Task: estimate the r²SCAN result for SrPtS3 in #62.
Answer: volume per atom 21 A^3/atom

Task: estimate the r²SCAN result for In3WO6 in P2/c.
Answer: volume per atom 13 A^3/atom

Task: estimate the r²SCAN+rVV10 result for NbFeNiAs in #160.
Answer: volume per atom 13 A^3/atom

Task: estimate the r²SCAN result for Y6Al2O in #225.
Answer: volume per atom 24 A^3/atom

Q: What does r²SCAN+U give for SrMoO2 in #123?
A: The volume per atom is 15 A^3/atom.

Task: estimate the r²SCAN result for Mn4Si3 in #10.
Answer: volume per atom 12 A^3/atom

Task: estimate the r²SCAN+rVV10 result for Nb4Fe4CoSb4 in #215.
Answer: volume per atom 16 A^3/atom

Task: estimate the r²SCAN result for SrFe6Sb in #187.
Answer: volume per atom 16 A^3/atom